DFT results

formula, symmetry, method, result
ordered Hf₁.₅Ti₀.₅CN, P6̄m2, SevenNet-l3i5 (machine-learned potential), formation energy -1.21 eV atom⁻¹
NbMoCu2Al4, P-4m2, r2SCAN meta-GGA, phonon-induced electrical resistivity parallel to the basal plane at 300 K 49.26 μΩ cm; phonon contribution to the c-axis resistivity at 300 K 52.93 μΩ cm; dimensionless electron–phonon coupling λel-ph 0.698; electron mean free path λ (300 K) 3.283 nm